First-principles data

| compound | symmetry | case | functional | remark | vacuum work function [eV] | measured |
|---|---|---|---|---|---|---|
| tetragonal rutile vanadium dioxide | - | (0 0 1) surface plane, 7.1 Å thin film | BLYP | - | 4.7 | VO2 (P21/c): work function = 4.81 eV |
| monoclinic HfZrSe₂Te₂ | Pm, monoclinic | sheet, 3 ML | PBE+D3(BJ) | doubtful | 4.8 | - |